{"formula": "Ba1 I1 Se1", "sg": "Immm, no. 71", "xc": "DD-r²SCANH", "calculated band gap [eV]": 3.92}
{"formula": "Zn2PtO4", "sg": "Imma", "case": "Imma order with 46% unlike pairs", "xc": "HSE06 hybrid DFT", "calculated band gap [eV]": 1.49}
{"formula": "CdI2-type SiS2", "xc": "rev-vdW-DF2", "calculated band gap [eV]": 1.31}
{"formula": "Cd3 S2 Te1", "sg": "Cm, no. 8", "case": "Cm ordering", "xc": "HSE06 hybrid DFT", "calculated band gap [eV]": 1.41}
{"formula": "C9H8BrNS", "sg": "P-1, no. 2", "xc": "r²SCANh", "calculated band gap [eV]": 2.85}
{"formula": "Co1 Y1 Zn4", "sg": "F-43m, no. 216", "case": "pressurized to 10 GPa", "xc": "HSE06 hybrid DFT", "remark": "doubtful: the gap is so narrow that the bands may be crossed or inverted", "calculated band gap [eV]": 0.09}
{"formula": "Mo8 Nb1 W2", "sg": "C2/m, no. 12", "case": "(010) biaxial strain, ε = -0.8%", "xc": "HSE03", "calculated band gap [eV]": 0.00}
{"formula": "Cd2 Pb3 S5", "sg": "I4/mmm, no. 139", "case": "under biaxial strain of +1.5% in the (100) plane, other dimensions fixed", "xc": "r²SCAN+rVV10", "calculated band gap [eV]": 0.76}
{"formula": "C6H6Cl6FeO9Ru2", "sg": "P-1, no. 2", "case": "pressurized to 1 GPa", "xc": "DD-RSH-CAM", "calculated band gap [eV]": 5.77}
{"formula": "ordered Mg0.5Zn0.5Ge0.5Si0.5As2", "sg": "I-4, no. 82", "case": "under uniaxial strain of +2.4% in the [110] direction", "xc": "HSE06 hybrid DFT", "calculated band gap [eV]": 1.59}
{"formula": "D022 TaPd3", "sg": "I4/mmm, no. 139", "case": "under uniaxial strain of +2.4% in the [100] direction", "xc": "DFT (PBEsol)", "calculated band gap [eV]": 0.00}
{"formula": "O3 W1", "sg": "P-421m, no. 113", "experiment": "O3 W1 (P21/c): band gap = 2.6 eV (bulk)", "xc": "HSE06 hybrid DFT", "calculated band gap [eV]": 2.45}
{"formula": "Bi4 Cu1 Pd3 Sr2", "sg": "P-4m2, no. 115", "case": "under uniaxial strain of -1.6% in the [100] direction", "xc": "DFT (PBEsol)", "calculated band gap [eV]": 0.00}
{"formula": "Pt3 S1 Se4 Te1", "sg": "P3m1, no. 156", "xc": "HSE06+D3(BJ)", "calculated band gap [eV]": 0.00}
{"formula": "Al1 In1 S3", "sg": "Pm-3m, no. 221", "xc": "HSE06 hybrid DFT", "calculated band gap [eV]": 0.00}
{"formula": "Cd1 In1 Sb1 Te1", "sg": "R3m, no. 160", "xc": "PBEsol0", "calculated band gap [eV]": 1.50}